Simulation summary

formula  case  theory  remark  mean anion–cation relative displacement [Å]  effective charge of an anion over its travel [e]
polar orthorhombic (Pca21) HfO2 with Sc on 6.25% of the cation sites and compensating vacancies on 1.56% of the O sites  (001) film at -1% biaxial strain, one quasi-random Hf30Sc2O63 cell, uniform polarization reversal through the tetragonal structure  r²SCAN+rVV10  -  0.556  -1.98
polar orthorhombic (Pca21) HfO2 with S on 1.56% of the anion sites  stress-free, Hf32O63S cell, uniform polarization reversal through the tetragonal structure  r²SCAN+rVV10  the tetragonal structure is no minimum here, so the path may pass by others  0.600  -1.94
polar orthorhombic (Pca21) ZrO2  (101) film at -3% in-plane biaxial strain, single-domain switching via the tetragonal structure  r²SCAN+rVV10  -  0.624  -1.99
HfO2 (polar orthorhombic, No. 29) doped with Sr and W on 6.25% and 6.25% of the cation sites respectively  σ = 0, Hf28Sr2W2O64 SQS (one configuration), homogeneous P reversal through Pbcm, O anions traversing the metal planes  r²SCAN+rVV10  -  0.709  -2.03
wurtzite Al0.75Sc0.25N with Si on 6.25% of the cation sites and compensating vacancies on 2.08% of the cation sites  (0001) film at +2% biaxial strain, one quasi-random Al32Sc12Si3N48 cell, uniform polarization reversal through the layered hexagonal structure  r²SCAN+rVV10  -  0.966  -3.08
polar orthorhombic (Pca21) HfO2 with Er on 6.25% of the cation sites and compensating vacancies on 1.56% of the O sites  (111) film at -2% biaxial strain, one quasi-random Hf30Er2O63 cell, uniform polarization reversal with the polar and spacer layers swapping roles  r²SCAN+rVV10  -  0.568  -1.95
ZrO2 (orthorhombic, Pca21, polar) with 3.12% of the anions replaced by N and 3.12% by F  unclamped Zr32O60N2F2 supercell, homogeneous polarization inversion that interconverts the polar and nonpolar layers  r²SCAN+rVV10  -  0.558  -1.95
Hf0.5Zr0.5O2:Ca (Pca2₁, 6.25% cation-site substitution, 3.12% of O sites vacant for charge balance)  film orientation (001), biaxial strain -2%, one Hf15Zr15Ca2O62 SQS, switching path: uniform, polar ↔ spacer layer swap  r²SCAN+rVV10  -  0.530  -2.06
wz-Zn0.67Mg0.33O with a cation-site Ca concentration of 4.17%  fully relaxed, one Zn30Mg16Ca2O48 SQS, uniform switching through the layered hexagonal (P6_3/mmc) structure  r²SCAN+rVV10  -  1.182  -2.01
polar orthorhombic (Pca21) HfO2 with N on 3.12% of the anion sites and compensating vacancies on 1.56% of the O sites  (001) film at -2% biaxial strain, Hf32O61N2 cell, uniform polarization reversal through the tetragonal structure  r²SCAN+rVV10  -  0.562  -2.03
La-doped wurtzite Zn0.67Mg0.33O with La on 4.17% of cation sites and charge-compensating vacancies on 2.08% of cation sites  fully relaxed, one Zn29Mg16La2O48 SQS, uniform switching through the layered hexagonal (P6_3/mmc) structure  r²SCAN+rVV10  -  1.091  -2.01
wz-AlN with a cation-site Nd concentration of 4.17%  fully relaxed, one Al46Nd2N48 SQS, uniform switching through the layered hexagonal (P6_3/mmc) structure  r²SCAN+rVV10  -  1.186  -2.97
wz-AlN with a cation-site Dy concentration of 25%  fully relaxed, one Al36Dy12N48 SQS, uniform switching through the layered hexagonal (P6_3/mmc) structure  r²SCAN+rVV10  -  1.139  -2.99
HfO2:La (Pca2₁, 6.25% cation-site substitution, 1.56% of O sites vacant for charge balance)  film orientation (111), biaxial strain -1%, one Hf30La2O63 SQS, switching path: uniform, polar ↔ spacer layer swap  r²SCAN+rVV10  -  0.551  -1.94
ZrO2:Er (Pca2₁, 6.25% cation-site substitution, 1.56% of O sites vacant for charge balance)  film orientation (111), biaxial strain -2%, one Zr30Er2O63 SQS, switching path: uniform, polar ↔ spacer layer swap  r²SCAN+rVV10  -  0.563  -1.98
polar orthorhombic (Pca21) ZrO2 with Sn on 6.25% of the cation sites  (111) film at -2% biaxial strain, one quasi-random Zr30Sn2O64 cell, uniform polarization reversal through the tetragonal structure  r²SCAN+rVV10  -  0.595  -1.97